Simulation summary

* beta-SrBr2(111) surface (Fm-3m, No. 225): DFT (r2SCAN) ionization energy 7.1 eV
* Fr4SrCdTe4(010) surface (I222, No. 23): r2SCAN+rVV10 ionization energy 3.8 eV
* w-BN(10-10) surface: DFT (r2SCAN) ionization energy 6.6 eV
* massicot (PbO), (100) facet: r2SCAN+rVV10 ionization energy 5.0 eV
* CdBr2Cl3(1-12) surface (P-1, No. 2): r2SCAN+rVV10 ionization energy 6.2 eV
* Mg2SiO4(001) surface (Pmma, No. 51): DFT (r2SCAN) ionization energy 8.0 eV
* CdCN2(01-12) surface (R-3m, No. 166): DFT (r2SCAN) ionization energy 5.0 eV
* Rb2TlBi2F10(101) surface (Pmmm, No. 47): DFT (r2SCAN) ionization energy 7.0 eV